With r²SCAN, we obtain for ThCeS₄ (space group No. 123) an average Bader volume per Ce atom of 18.4 Å3, an average Bader volume per Th atom of 20.1 Å3 and an average Bader volume per S atom of 26.7 Å3.
Calculations on Cr₂AgTe₄ (space group No. 227) with r2SCAN+rVV10 yield an average Bader volume per Ag atom of 24.3 Å3, an average Bader volume per Cr atom of 12.3 Å3 and an average Bader volume per Te atom of 34.3 Å3.
With r²SCAN, we obtain for TlBiC₂O₆ (space group No. 15) an average Bader volume per Tl atom of 29.1 Å3, an average Bader volume per Bi atom of 17.7 Å3, an average Bader volume per C atom of 3.2 Å3 and an average Bader volume per O atom of 15.4 Å3.
With r²SCAN, we obtain for YMn4B (space group P6/mmm) an average Bader volume per Y atom of 15.5 Å3, an average Bader volume per Mn atom of 15.2 Å3 and an average Bader volume per B atom of 11.4 Å3.
Calculations on ZrMgSc₂ (space group No. 160) with r²SCAN yield an average Bader volume per Sc atom of 18.6 Å3, an average Bader volume per Mg atom of 26.9 Å3 and an average Bader volume per Zr atom of 32.4 Å3.
Calculations on Ca2MgFeSi4O12 (space group C2) with r2SCAN+U yield an average Bader volume per Ca atom of 11.7 Å3, an average Bader volume per Mg atom of 4.6 Å3, an average Bader volume per Fe atom of 9.2 Å3, an average Bader volume per Si atom of 2.8 Å3 and an average Bader volume per O atom of 14.6 Å3.
Calculations on Nb4W5Mo (space group P4/mmm) with r²SCAN yield an average Bader volume per Nb atom of 14.2 Å3, an average Bader volume per W atom of 18.8 Å3 and an average Bader volume per Mo atom of 15.4 Å3.
Calculations on MnV₁₂Si₃ (space group No. 47) with r²SCAN yield an average Bader volume per V atom of 11.3 Å3, an average Bader volume per Mn atom of 15.6 Å3 and an average Bader volume per Si atom of 17.6 Å3.
Calculations on Ag₂F₅ (space group No. 12) with r²SCAN yield an average Bader volume per Ag atom of 14.9 Å3 and an average Bader volume per F atom of 13.9 Å3.
With r2SCAN+rVV10, we obtain for In₂Cd₃S₆ (space group No. 146) an average Bader volume per Cd atom of 20.2 Å3, an average Bader volume per In atom of 19.1 Å3 and an average Bader volume per S atom of 30.6 Å3.
With r²SCAN, we obtain for Al₂Au₂Pd₃ (space group No. 12) an average Bader volume per Pd atom of 17.5 Å3, an average Bader volume per Au atom of 22.0 Å3 and an average Bader volume per Al atom of 6.1 Å3.
Calculations on ZrHf₄Mg₂ (space group No. 65) with r²SCAN yield an average Bader volume per Mg atom of 16.4 Å3, an average Bader volume per Hf atom of 26.7 Å3 and an average Bader volume per Zr atom of 22.0 Å3.
Calculations on ZnRu₂Nb (space group No. 123) with r²SCAN yield an average Bader volume per Nb atom of 12.4 Å3, an average Bader volume per Ru atom of 17.1 Å3 and an average Bader volume per Zn atom of 11.3 Å3.
With r²SCAN, we obtain for GaAg₂Ca₂ (space group No. 12) an average Bader volume per Ca atom of 15.8 Å3, an average Bader volume per Ag atom of 32.8 Å3 and an average Bader volume per Ga atom of 24.2 Å3.
With r²SCAN, we obtain for Au₂PtIrLa₄ (space group No. 10) an average Bader volume per La atom of 22.6 Å3, an average Bader volume per Ir atom of 32.7 Å3, an average Bader volume per Pt atom of 33.0 Å3 and an average Bader volume per Au atom of 34.9 Å3.
With r2SCAN+rVV10, we obtain for PbGa2I6 (space group R3) an average Bader volume per Pb atom of 27.9 Å3, an average Bader volume per Ga atom of 17.5 Å3 and an average Bader volume per I atom of 49.6 Å3.
With r2SCAN+rVV10, we obtain for C20H15N3O2 (space group P-1) an average Bader volume per C atom of 10.1 Å3, an average Bader volume per H atom of 6.2 Å3, an average Bader volume per O atom of 15.2 Å3 and an average Bader volume per N atom of 14.9 Å3.
With r²SCAN, we obtain for Al₃Ir₄Ta (space group No. 123) an average Bader volume per Ta atom of 13.0 Å3, an average Bader volume per Ir atom of 21.7 Å3 and an average Bader volume per Al atom of 4.1 Å3.
With r²SCAN, we obtain for Zr2Ir (space group I4/mcm) an average Bader volume per Zr atom of 17.3 Å3 and an average Bader volume per Ir atom of 26.4 Å3.
With r2SCAN+rVV10, we obtain for Bi₃Mg₃Ac (space group No. 148) an average Bader volume per Ac atom of 28.8 Å3, an average Bader volume per Mg atom of 8.5 Å3 and an average Bader volume per Bi atom of 60.0 Å3.
Calculations on TiK₆F₁₂ (space group No. 148) with r²SCAN yield an average Bader volume per K atom of 19.6 Å3, an average Bader volume per Ti atom of 6.5 Å3 and an average Bader volume per F atom of 17.3 Å3.
With r2SCAN+U, we obtain for FeK₂F₆ (space group No. 12) an average Bader volume per K atom of 18.1 Å3, an average Bader volume per Fe atom of 6.3 Å3 and an average Bader volume per F atom of 14.0 Å3.
Calculations on BiAu₄Pd₃ (space group No. 139) with r²SCAN yield an average Bader volume per Pd atom of 15.9 Å3, an average Bader volume per Au atom of 18.6 Å3 and an average Bader volume per Bi atom of 19.8 Å3.
With r²SCAN, we obtain for V6IrGe (space group Pm-3) an average Bader volume per V atom of 11.0 Å3, an average Bader volume per Ir atom of 22.4 Å3 and an average Bader volume per Ge atom of 18.5 Å3.
Calculations on YScMgAl (space group F-43m) with r²SCAN yield an average Bader volume per Y atom of 19.3 Å3, an average Bader volume per Sc atom of 15.1 Å3, an average Bader volume per Mg atom of 13.8 Å3 and an average Bader volume per Al atom of 43.2 Å3.
Calculations on C₁₈H₁₇IO₃ (space group No. 4) with r2SCAN+rVV10 yield an average Bader volume per C atom of 9.5 Å3, an average Bader volume per H atom of 6.3 Å3, an average Bader volume per O atom of 15.6 Å3 and an average Bader volume per I atom of 47.9 Å3.
Calculations on Ir₆YGe₄ (space group No. 187) with r²SCAN yield an average Bader volume per Y atom of 14.3 Å3, an average Bader volume per Ir atom of 18.3 Å3 and an average Bader volume per Ge atom of 12.1 Å3.
Calculations on AmKO₄ (space group No. 15) with r²SCAN yield an average Bader volume per K atom of 18.9 Å3, an average Bader volume per Am atom of 13.3 Å3 and an average Bader volume per O atom of 15.2 Å3.
Calculations on RhNiSr₂O₆ (space group No. 225) with r2SCAN+U yield an average Bader volume per Sr atom of 15.7 Å3, an average Bader volume per Ni atom of 7.8 Å3, an average Bader volume per Rh atom of 9.2 Å3 and an average Bader volume per O atom of 11.9 Å3.
Calculations on InCrF6 (space group R-3) with r2SCAN+U yield an average Bader volume per In atom of 11.1 Å3, an average Bader volume per Cr atom of 7.4 Å3 and an average Bader volume per F atom of 14.3 Å3.
Calculations on PuScTl₂S₄ (space group No. 10) with r2SCAN+rVV10 yield an average Bader volume per Tl atom of 28.9 Å3, an average Bader volume per Sc atom of 10.5 Å3, an average Bader volume per Pu atom of 20.0 Å3 and an average Bader volume per S atom of 27.7 Å3.
Calculations on Mn₂NiTe₄ (space group No. 12) with r²SCAN yield an average Bader volume per Ni atom of 12.9 Å3, an average Bader volume per Mn atom of 12.8 Å3 and an average Bader volume per Te atom of 31.8 Å3.